Within GGA-PBEsol, VTa [Cmmm, #65] is found to have a DOS near EF (about ±0.2 eV) of 1.658 states/eV per atom, a mean Fermi speed of 4.015 10⁵ m/s, a Drude plasma energy ħω_p averaged over directions of 7.787 eV and an orientationally averaged ρλ figure of merit of 3.998 10⁻¹⁶ Ω m².

Within HISS, Nb3Cu2 [I4/mmm, #139] (at a pressure of 4 GPa) is found to have a DOS near EF (about ±0.2 eV) of 0.444 states/eV per atom.

Y2S [P4/nmm] (on the lattice of Sc2S) was studied in LAK, where its DOS near EF (about ±0.2 eV) equals 0.426 states/eV per atom.

Within r2SCAN+SOC, YCu3B2 [P6/mmm] is found to have a DOS near EF (about ±0.2 eV) of 0.466 states/eV per atom.

Within GGA-PBEsol, LaCuIn3 [I4mm] is found to have a DOS near EF (about ±0.2 eV) of 0.329 states/eV per atom, a Hill shear modulus of 30.39 GPa, a Young's modulus (Voigt–Reuss–Hill average) of 79.90 GPa, a C11 of 106.5 GPa, a C12 of 39.02 GPa and a C13 of 65.48 GPa.

Within r²SCAN, V5Sn [Cmmm] is found to have a DOS near EF (about ±0.2 eV) of 0.864 states/eV per atom.

Ag2Au3Zn [P4/mmm, #123] (with the lattice vectors of Ag2Pd3Zn) was studied in GGA-PBEsol, where its DOS near EF (about ±0.2 eV) equals 0.276 states/eV per atom.

HfPtS3Te [P3m1, #156] was studied in PBEsol+SOC, where its DOS near EF (about ±0.2 eV) equals 0.183 states/eV per atom.